* fcc Cu: DFT-PBE electronic DOS in a window of about ±0.2 eV centered on the Fermi energy 0.299 states/eV per atom, average electron speed at the Fermi level 10.89 10⁵ m/s
* tetragonal InScN2 (space group #115): revPBE hole effective mass (harmonic mean over directions) 1.166 m_e, Voigt–Reuss–Hill shear modulus 43.64 GPa, VRH-averaged elastic modulus E 117.0 GPa, C11 204.8 GPa, C12 59.60 GPa
* ZrSiC2 (space group R3m): HSE06@PBE theoretical E_g^dir 1.809 eV
* tetragonal Pd3Fe2Mn (space group #123), strained +1.5% in shear between [001] and [100]: WC electronic DOS in a window of about ±0.2 eV centered on the Fermi energy 0.728 states/eV per atom, spin polarization ratio near the Fermi energy -60.11 %, largest atomic spin magnetic moment 3.817 μB